| crystal | space group | theory | remark | formation energy referenced to the P21/c phases of MgAlPO₅ and MgInPO₅ [meV per atom] |
|---|---|---|---|---|
| InAlMg₂P₂O₁₀ | #4 | MACE-MPA-0 (machine-learned potential) | doubtful: the cell and its end members may not have kept one structure | 12.65 |